DFT results

α-cristobalite SiO2(101) slab bearing 4.9 single silanols (≡Si-OH) per square nanometer of surface, band of the O-H stretch of weakly hydrogen-bonded OH bonded to Si (2 modes per cell) at the reacting site before the step O-HfCl3* + MeNH2 → O-HfCl2(NHMe)* + HCl (earlier: HfCl4 binds at O-H and loses Cl as HCl), 1.6 nm² surface cell; r2SCAN+rVV10; mean length of the bonds involved in the stretch: 0.963 angstrom; bond-projected interatomic force constant in Cartesian coordinates: 49.1 eV/Å²; H-bond distance from H to the acceptor Cl or O: 2.54 angstrom